When tetragonal ScGeSe (P4/nmm, No. 129) is calculated with r2SCAN, the Drude plasma energy ħΩ_p is 5.29 eV, the RMS Fermi velocity is 8.08 ×10⁵ m/s, the resistivity–mean free path product (ρλ) is 16.6 ×10⁻¹⁶ Ω m², the lowest Drude plasma frequency is 1.41 eV, the largest principal value of ω<sub>p</sub> is 6.40 eV and the ρ × λ (best axis) is 11.6 ×10⁻¹⁶ Ω m². When orthorhombic La<sub>2</sub>CoP (Amm2, No. 38) is calculated with r2SCAN, the Drude plasma energy ħΩ_p is 2.32 eV, the RMS Fermi velocity is 3.33 ×10⁵ m/s, the resistivity–mean free path product (ρλ) is 33.3 ×10⁻¹⁶ Ω m², the lowest Drude plasma frequency is 1.35 eV, the largest principal value of ω<sub>p</sub> is 2.77 eV and the ρ × λ (best axis) is 24.3 ×10⁻¹⁶ Ω m². When tetragonal CaFe<sub>2</sub>Si<sub>2</sub> (I4/mmm, No. 139) is calculated with r2SCAN, the Drude plasma energy ħΩ_p is 2.09 eV, the RMS Fermi velocity is 2.71 ×10⁵ m/s, the resistivity–mean free path product (ρλ) is 32.2 ×10⁻¹⁶ Ω m², the lowest Drude plasma frequency is 1.74 eV, the largest principal value of ω<sub>p</sub> is 2.24 eV and the ρ × λ (best axis) is 28.2 ×10⁻¹⁶ Ω m². We ran r2SCAN on Fe3Ni4Pt (Pmma) and found that its Drude plasma energy ħΩ_p is 4.82 eV, its RMS Fermi velocity is 4.44 ×10⁵ m/s, its resistivity–mean free path product (ρλ) is 13.4 ×10⁻¹⁶ Ω m², its lowest Drude plasma frequency is 4.73 eV, its largest principal value of ω<sub>p</sub> is 4.98 eV and its ρ × λ (best axis) is 12.1 ×10⁻¹⁶ Ω m². When rhombohedral SrAg<sub>2</sub>Zn<sub>9</sub> (R-3m, No. 166) is calculated with r2SCAN, the Drude plasma energy ħΩ_p is 3.87 eV, the RMS Fermi velocity is 6.54 ×10⁵ m/s, the resistivity–mean free path product (ρλ) is 23.7 ×10⁻¹⁶ Ω m², the lowest Drude plasma frequency is 3.39 eV, the largest principal value of ω<sub>p</sub> is 4.09 eV and the ρ × λ (best axis) is 21.8 ×10⁻¹⁶ Ω m². We ran r2SCAN on UIr3B2 (P6/mmm) and found that its Drude plasma energy ħΩ_p is 3.85 eV, its RMS Fermi velocity is 4.73 ×10⁵ m/s, its resistivity–mean free path product (ρλ) is 17.7 ×10⁻¹⁶ Ω m², its lowest Drude plasma frequency is 2.25 eV, its largest principal value of ω<sub>p</sub> is 5.87 eV and its ρ × λ (best axis) is 7.80 ×10⁻¹⁶ Ω m². We ran r2SCAN on MoGa12Al6 (R-3) and found that its Drude plasma energy ħΩ_p is 4.61 eV, its RMS Fermi velocity is 6.54 ×10⁵ m/s, its resistivity–mean free path product (ρλ) is 16.1 ×10⁻¹⁶ Ω m², its lowest Drude plasma frequency is 4.45 eV, its largest principal value of ω<sub>p</sub> is 4.69 eV and its ρ × λ (best axis) is 15.6 ×10⁻¹⁶ Ω m². We ran r2SCAN on rhombohedral PdPtAg<sub>2</sub> (R3m, No. 160) and found that its Drude plasma energy ħΩ_p is 6.58 eV, its RMS Fermi velocity is 7.68 ×10⁵ m/s, its resistivity–mean free path product (ρλ) is 9.31 ×10⁻¹⁶ Ω m², its lowest Drude plasma frequency is 5.28 eV, its largest principal value of ω<sub>p</sub> is 7.14 eV and its ρ × λ (best axis) is 7.68 ×10⁻¹⁶ Ω m².